Compound	Space group	Case	Theory	Remark	Result	measured
4H-SiC, doped with 10^20.4 cm⁻³ Al, grown at 2100 °C with anion share 0.8	-	-	VASP (PBEsol)	in holes, at the solubility limit	log₁₀(doping limit/cm⁻³) 20.59	-
Ba3Al2Ge2	Immm	-	r2SCAN+rVV10	-	theoretical density 4.59 g cm⁻³; energy above the convex hull of competing phases -21 meV atom⁻¹; cohesive energy of the solid 3.78 eV per atom; DOS(EF) 0.38 per eV per atom	-
nitrogen-doped ZnTe with a dopant concentration of 10^17.5 cm⁻³, annealed at 450 °C after growth at 500 °C, an anion share of 0 and a hydrogen partial pressure of 10^−1 bar	-	-	VASP (PBEsol)	-	log10 of the free hole concentration p in cm⁻³ 17.42; dopant supersaturation 0.00102 eV	-
zinc-blende AlP	-	-	r2SCAN+rVV10	-	ΔEf -0.73 eV per atom	formation enthalpy = -166.5 kJ/mol (single crystal, 298 K)
BaPt2	#227	-	DFT (PBE)	-	theoretical density 13.49 g cm⁻³; cohesive energy of the solid 5.09 eV per atom; DOS(EF) 0.56 per eV per atom	-
zinc-doped InAs containing 47 mol% GaAs, with a dopant concentration of 10^17.9 cm⁻³, after growth in 10^−1 bar of hydrogen at 850 °C and anion share 0.6 followed by annealing at 400 °C	-	-	VASP (PBEsol with hybrid band edges)	-	log10 of the free hole concentration p in cm⁻³ 17.83; compensating charge density (log10 of the value in cm⁻³) 15.87; dopant supersaturation -0.920 eV	-
CsRbPtGe	#156	compare: mixture	BEEF-vdW	-	BEEF-vdW formation energy -0.299 eV per atom; standard deviation σ_BEEF of the formation energy E_f 0.168 eV per atom; ensemble spread of the energy of decomposition into competing phases 74 meV atom⁻¹; fraction of the ensemble in which it is lower in energy than the mixture of competing phases 41 %	-
KVO3	#57	-	r2SCAN meta-GGA	-	theoretical density 2.93 g cm⁻³; energy above the convex hull of competing phases -19 meV atom⁻¹; cohesive energy of the solid 5.35 eV per atom	density = 2.848 g/cm³ (orthorhombic, calculated from measured cell, X-ray density)
Si: the Si(001) surface with 6 O added, structure daa12c	-	-	our DFT code (PBEsol)	-	energy relative to the initial configuration -0.37 eV	-
GaInSb2 strained by −2%	-	-	VASP (HSE06, coarse mesh)	-	log10 of the direct eeh Auger coefficient -27.13 cm⁶/s; log10 of the direct hole Auger coefficient Cp -26.14 cm⁶/s; lowest X- or L-valley energy relative to the Γ conduction-band minimum 0.231 eV	-
K2ZnF4	#139	-	r2SCAN+rVV10	-	magnetic moment per atom 0.00 μB per atom	-
Be3Ga7AlI16	#1	-	r2SCAN+rVV10	-	average electron effective mass 0.69 m₀	-